{"formula": "tetragonal AlZn2Nb", "sg": "P4/mmm", "xc": "MS2", "mean density of states in a window of roughly ±0.2 eV centred on EF [states/eV per atom]": 0.232, "mean Fermi velocity ⟨vF⟩ [10⁵ m/s]": 6.793}
{"formula": "tetragonal CuRuLa2C", "sg": "P4/mmm", "xc": "optB88-vdW", "mean density of states in a window of roughly ±0.2 eV centred on EF [states/eV per atom]": 0.548}
{"formula": "orthorhombic AlGaZn2Sc", "sg": "Imm2", "xc": "AM05", "mean density of states in a window of roughly ±0.2 eV centred on EF [states/eV per atom]": 0.244}
{"formula": "Ba3ZnO", "sg": "Pm-3m", "case": "on the lattice of Ca3ZnO", "xc": "r2SCAN meta-GGA", "mean density of states in a window of roughly ±0.2 eV centred on EF [states/eV per atom]": 0.943}
{"formula": "Hf2VNbN4", "sg": "P3m1", "xc": "AM05", "mean density of states in a window of roughly ±0.2 eV centred on EF [states/eV per atom]": 0.376}
{"formula": "cubic Ni2Si", "sg": "Fm-3m", "xc": "HSEsol", "mean density of states in a window of roughly ±0.2 eV centred on EF [states/eV per atom]": 0.494, "mean Fermi velocity ⟨vF⟩ [10⁵ m/s]": 6.680}
{"formula": "tetragonal Cu4RbS3", "sg": "P4/mmm", "case": "lattice parameters set to KCu4S3 values", "xc": "DFT-LDA", "mean density of states in a window of roughly ±0.2 eV centred on EF [states/eV per atom]": 0.421}
{"formula": "tetragonal V2Ba2Se2OF2", "sg": "I4/mmm", "case": "uniaxial strain ∥ [100]: +1.5%, transverse dimensions constant", "xc": "DFT (PBEsol)", "remark": "not the ground state", "mean density of states in a window of roughly ±0.2 eV centred on EF [states/eV per atom]": 0.473, "spin polarisation of the electronic states near the Fermi level [%]": 18.63, "largest on-site spin moment [μB]": 1.071, "energy relative to the unstrained structure [meV per atom]": 1.776, "σ (uniaxial, tension positive) [GPa]": 2.148}
{"formula": "trigonal W2PtCoP4", "sg": "P-3m1", "xc": "rev-vdW-DF2", "mean density of states in a window of roughly ±0.2 eV centred on EF [states/eV per atom]": 0.323}
{"formula": "tetragonal Ge2SiC", "sg": "P-4m2", "xc": "r2SCAN meta-GGA", "mean density of states in a window of roughly ±0.2 eV centred on EF [states/eV per atom]": 0.042}
{"formula": "Mo2RhAl", "sg": "Pmmm", "xc": "r2SCAN meta-GGA", "mean density of states in a window of roughly ±0.2 eV centred on EF [states/eV per atom]": 0.538, "mean Fermi velocity ⟨vF⟩ [10⁵ m/s]": 4.605, "direction-averaged Drude plasma frequency [eV]": 5.223, "product of resistivity and electron mean free path, averaged over directions [10⁻¹⁶ Ω m²]": 10.42}
{"formula": "rhombohedral BiInO2", "sg": "R-3m", "xc": "HSE06 hybrid DFT", "mean density of states in a window of roughly ±0.2 eV centred on EF [states/eV per atom]": 0.131}
{"formula": "orthorhombic RhV", "sg": "Pmma", "case": "lattice parameters set to CrRh values", "xc": "DFT (PBEsol)", "mean density of states in a window of roughly ±0.2 eV centred on EF [states/eV per atom]": 1.253, "mean Fermi velocity ⟨vF⟩ [10⁵ m/s]": 3.062}
{"formula": "VNi", "sg": "P4/mmm", "xc": "SOGGA11", "mean density of states in a window of roughly ±0.2 eV centred on EF [states/eV per atom]": 1.064, "mean Fermi velocity ⟨vF⟩ [10⁵ m/s]": 3.248, "Voigt–Reuss–Hill shear modulus [GPa]": 71.47, "Young's modulus (Voigt–Reuss–Hill average) [GPa]": 188.0, "elastic modulus C11 [GPa]": 309.3, "elastic modulus C12 [GPa]": 78.18}
{"formula": "triclinic MoCrTa4Ti4", "sg": "P-1", "case": "-3.6% biaxial strain parallel to (001)", "xc": "DFT (PBEsol)", "mean density of states in a window of roughly ±0.2 eV centred on EF [states/eV per atom]": 1.302, "energy relative to the unstrained structure [meV per atom]": 36.10, "mean in-plane normal stress in the tension-positive convention [GPa]": -9.941}
{"formula": "tetragonal Ru2BaGeP", "sg": "I4mm", "xc": "DFT-LDA", "mean density of states in a window of roughly ±0.2 eV centred on EF [states/eV per atom]": 0.411}
{"formula": "TaRhAgCu", "sg": "F-43m", "case": "on the lattice of TaRhCoCu", "xc": "HSE06 hybrid DFT", "mean density of states in a window of roughly ±0.2 eV centred on EF [states/eV per atom]": 0.675, "mean Fermi velocity ⟨vF⟩ [10⁵ m/s]": 3.386}
{"formula": "hexagonal In3RhIr2Mg3", "sg": "P-62m", "xc": "WC", "mean density of states in a window of roughly ±0.2 eV centred on EF [states/eV per atom]": 0.472}
{"formula": "Au2Zn", "sg": "I4/mmm", "xc": "r2SCAN meta-GGA", "mean density of states in a window of roughly ±0.2 eV centred on EF [states/eV per atom]": 0.246, "mean Fermi velocity ⟨vF⟩ [10⁵ m/s]": 12.34}
{"formula": "VAu3Cu2", "sg": "P4/mmm", "case": "on the lattice of VPd3Cu2", "xc": "HISS+SOC", "mean density of states in a window of roughly ±0.2 eV centred on EF [states/eV per atom]": 0.391}
{"formula": "tetragonal Au2BaP4", "sg": "I4/mmm", "xc": "DFT-LDA", "mean density of states in a window of roughly ±0.2 eV centred on EF [states/eV per atom]": 0.408}
{"formula": "trigonal Al3InN3Sb", "sg": "P3m1", "xc": "DFT (PBEsol)", "mean density of states in a window of roughly ±0.2 eV centred on EF [states/eV per atom]": 0.192}
{"formula": "monoclinic PdCo4Mn", "sg": "P2/m", "xc": "N12", "mean density of states in a window of roughly ±0.2 eV centred on EF [states/eV per atom]": 1.031, "spin polarisation of the electronic states near the Fermi level [%]": -47.21, "largest on-site spin moment [μB]": 2.964}
{"formula": "hexagonal GaCuPt", "sg": "P63/mmc", "xc": "r2SCAN meta-GGA", "mean density of states in a window of roughly ±0.2 eV centred on EF [states/eV per atom]": 0.277}